First-principles data

otherwise H-terminated Si(110), reaction GeCl2(g) → GeCl2* (addition to dangling bonds; the Ge atom bridges the two sites) at two bonded surface atoms (bare Si and bare Si), 1.25 nm² surface cell | transition-state theory on HSE06-D3(BJ)//r2SCAN+rVV10 (remark: r2SCAN+rVV10 missed its lab check on barriers; a barrierless path may exist; a lower path may exist) | log10(k/s⁻¹) from the adsorbed state at 400 °C: 11.5 | log10(k/s⁻¹) from the adsorbed state at 600 °C: 11.7 | log10(k/s⁻¹) from the adsorbed state at 800 °C: 11.8 | log10(k/s⁻¹) from the adsorbed state at 1000 °C: 11.9
NH2-covered α-cristobalite SiO2(101) (coverage 4.9 nm⁻²), reaction N-H* + AlMe3 → N-AlMe2* + CH4 (first ligand exchange), 1.63 nm² supercell | transition-state theory on r2SCAN+rVV10 (remark: this method missed its lab check on barriers; the surface is metastable, as it has a lower form) | log10(k/s⁻¹) from the adsorbed state at 100 °C: -3.1 | log10(k/s⁻¹) from the adsorbed state at 200 °C: 0.1 | log10(k/s⁻¹) from the adsorbed state at 300 °C: 2.1 | log10(k/s⁻¹) from the adsorbed state at 400 °C: 3.6
clean (2×1)-reconstructed Si0.5Ge0.5(001) under −2.0% epitaxial strain, matched to Si, reaction SiH3CH3(g) → SiH2CH3* + H* (dissociative adsorption) at the two atoms of one dimer (bare Ge and bare Ge), 2.36 nm² surface cell | transition-state theory on r2SCAN+rVV10 (remark: this method missed its lab check on barriers; one random arrangement of the alloy) | log10(k/s⁻¹) from the adsorbed state at 800 °C: 9.8 | log10(k/s⁻¹) from the adsorbed state at 1000 °C: 10.3